DFT results

| formula | symmetry | case | functional | remark | result | expt. |
|---|---|---|---|---|---|---|
| beta-manganese(II) pyrovanadate | - | (110) slab, 5.1 Å thick film | PBE+U | doubtful: it includes the strain energy of another functional's geometry | surface energy γ 0.53 J m-2 | - |
| ordered PbSe₀.₂Te₀.₈ | #139 | (110) slab, 12.8 Å thick film | DFT (PBE) | - | ionization energy 4.51 eV | - |
| Fe3Co | Pmma | (100) surface, 7.9 Å film | DFT (LDA) | - | electronic density of states near the Fermi level (within about 0.2 eV) 1.013 states/eV per atom; degree of spin polarisation around EF -11.60 %; maximum atom-resolved spin moment 2.630 Bohr magnetons | - |
| BeMgO₂ | #156 | - | DFT (PBE) | - | lattice constant a 3.031 Å; lattice constant c 4.845 Å; density 2.813 g/cm^3; mean nearest-neighbour (NN) spacing 1.728 Å; shortest interatomic distance d_min 1.593 Å | - |
| BaNiS₂ | #129 | Al_Ni defect, doped with 12.5% aluminum | DFT (PBE) | - | electronic density of states near the Fermi level (within about 0.4 eV) 0.510 states/eV per atom | - |
| ordered Sn₀.₂Si₀.₈C | #156 | neutral Liᵢ defect, periodic cell with 30 atoms | GFN1-xTB (tight binding) | - | calculated largest energy gap near the Fermi level 1.640 eV; calculated energy gap between occupied and unoccupied states 0.000 eV | - |
| SeSnTeZn | #160 | Ga_Sn defect, site fraction 1/7 | DFT (PBEsol) | - | lattice constant a 4.066 Å; lattice constant c 20.03 Å; ⟨dNN⟩ (dopant site, 3-fold coordination) 2.919 Å; ΔV_atom/V_atom -3.652 % | - |
| ordered Ga₀.₇₅Al₀.₂₅P₀.₅As₀.₅ | #160 | (112̄0) slab, 3.9 Å thick film | DFT (LDA) | - | calculated direct gap Eg,dir 1.923 eV | - |
| CoNiSi₄ | #12 | (100) slab, 6.2 Å thick film | DFT (PBE) | doubtful | electronic density of states near the Fermi level (within about 0.2 eV) 0.238 states/eV per atom | - |
| ordered AlAs₀.₅Sb₀.₅ | #156 | Te_As defect, site fraction 1/9 | DFT (PBE) | doubtful | net spin magnetic moment per cell 0.456 Bohr magnetons; maximum atom-resolved spin moment 0.011 Bohr magnetons | - |
| 2H-molybdenum(IV) telluride | #194 | Fe_Mo defect, site fraction 1/8 | DFT (LDA) | - | substitutional energy 1.54 eV | - |
| Pb₃SSeTe | #107 | (110) slab, 9.3 Å thick film | PET-OMat-S (machine-learned potential) | - | surface energy γ 0.17 J m-2 | - |
| Sn2Si4CGe5 | P1 | neutral Sn interstitial, 24-atom cell, from the pure elements | DFT (r2SCAN) | - | formation energy E_f 3.01 eV | - |
| NiWO4 | P2/c | (001) surface, 7.3 Å film | DFT (LDA) | - | net spin moment 0.32 μ_B/atom | - |
| δ-molybdenum mononitride | #186 | neutral Nᵢ defect, periodic cell with 32 atoms | DFT (PBEsol) | - | max. displacement of host atoms 0.336 Å | - |
| N₂Sr₂Zn | #139 | Al_Zn defect, site fraction 1/5 | DFT (PBEsol) | - | substitutional energy -0.31 eV | - |
| ordered TiGe₀.₅Si₁.₅ | #21 | neutral Ge_Si defect (next to 3 Ge, 6 Si and 5 Ti), 24 atoms per supercell, pure elements as reference | MACE-MPA-0 (machine-learned potential) | - | formation energy E_f 0.27 eV | - |
| O₄Sn₃Zn | #25 | two-dimensional (2D) nanosheet, thickness of 2 layers | HSE06@PBE | - | calculated electronic band gap 1.81 eV | - |
| wurtzite gallium(III) antimonide | - | (112̄0) slab, 12.8 Å thick film | PBE+D3 | - | ionization energy 4.51 eV | GaSb (F-43m): ionisation energy 4.76 eV |
| BiNaSSe | #160 | - | DFT (PBEsol) | without LO-TO splitting | maximum zone-center phonon frequency (no LO-TO splitting) 223 cm-1 | - |
| ordered W₀.₅Mo₀.₅STe | #156 | In_Mo defect (next to 6 Te), doped with 16.7% indium | PBE+D3(BJ) | - | lattice constant a 3.306 Å; lattice constant c 26.23 Å; ⟨dNN⟩ (dopant site, 6-fold coordination) 2.929 Å; ΔV_atom/V_atom 1.137 % | - |
| ordered Hf₀.₅Zr₀.₅S₃ | #6 | - | PBE+D3(BJ) | - | maximum phonon frequency at Γ (simulation cell) 512.2 cm-1; energy relative to the composition-weighted average of HfS₃ and ZrS₃ in their P21/m forms 0.384 meV atom⁻¹ | - |
| AuCd₃ | #221 | (111) slab, 4.9 Å thick film | DFT (PBEsol) | - | surface energy γ 0.58 J m-2 | - |
| WHfS2Te2 | P-6m2 | neutral Hf vacancy, 24-atom cell, from the pure elements | PET-MAD-S 1.6 (machine-learned potential) | doubtful: it includes the strain energy of another functional's geometry | formation energy E_f 6.18 eV | - |